Computed values

According to r2SCAN+U, VZrO<sub>4</sub> (space group P2/c, monoclinic) has a calculated smallest valence-to-conduction band separation at the same k-point of 1.43 eV.
According to DFT-r2SCAN, a (001) slab of InBa (space group Cmcm, orthorhombic) has an electron work function of 2.7 eV.
At the DFT-r2SCAN level, a (103) slab of Co<sub>3</sub>Ti<sub>2</sub>Zr (space group P4/mmm, tetragonal) shows an electron work function of 4.0 eV.
At the DFT-r2SCAN level, Y3Mg2CrS8 (space group R-3m) shows a net spin moment of 0.0 μ_B/atom.
According to DFT-r2SCAN, Ni<sub>3</sub>Zr<sub>2</sub>P<sub>3</sub> (space group Pnma, orthorhombic) has an E<sub>f</sub> of -1.1 eV per atom.
At the DFT-PBEsol level, TiZr<sub>31</sub>N<sub>32</sub> (space group Pm-3m, cubic) shows a V/N of 12 Å^3/atom.
According to DFT-HSE06, K<sub>2</sub>SiSe<sub>3</sub> (space group P-1, triclinic) has a calculated smallest valence-to-conduction band separation at the same k-point of 3.19 eV.
At the DFT (LDA) level, a (21-2) slab of Ga<sub>3</sub>Ca<sub>3</sub>N<sub>5</sub> (space group P-1, triclinic) shows a surface formation energy of 1.2 J/m².